DFT results

Calculations on a sheet of TiPtSTe3 (-1.5% biaxial strain in its plane) with r²SCAN+rVV10 (remark: doubtful) yield a workfunction of 4.43 eV.
Calculations on In3P2Sb (I-4m2) (on the lattice of In3As2Sb) with PBE yield an average nearest-neighbor distance of 2.715 angstrom and a ⟨d⟩ from the P site to its 4 NNs of 2.683 angstrom.
With PBEsol, we obtain for trigonal Co2NiSi6 (P-3m1) a computed E_g of 0.00 eV.
With WC, we obtain for monoclinic PdNi3Sn4 (Pm) a density of electronic states g(E) within roughly 0.2 eV on either side of the Fermi level of 0.292 states/eV per atom.
With PET-OMAD-S (machine-learned potential), we obtain for orthorhombic W2MoSe9 (Cmmm) a G_Hill of 24.38 GPa and an aggregate Young's modulus Y (VRH) of 64.53 GPa.
With HSE06, we obtain for beta-MoSi2 a computed E_g of 0.56 eV.
With PBE, we obtain for zinc-blende AlP (biaxially strained by -1% in the (110) plane) (remark: without LO-TO splitting) a highest-frequency Γ mode without LO–TO splitting of 436 1/cm. As measured, unstrained AlP (F-43m) has a zone-centre TO phonon of 54.6 meV (300 K).
With PBE, we obtain for hexagonal ordered Nb0.5Ta0.5N (P-6m2) a ρ of 11.46 g/cm^3, an average nearest-neighbor distance of 2.233 angstrom, an a-axis length of 2.956 angstrom, a cell length c of 5.783 angstrom and a ⟨d⟩ from the Ta site to its 6 NNs of 2.230 angstrom.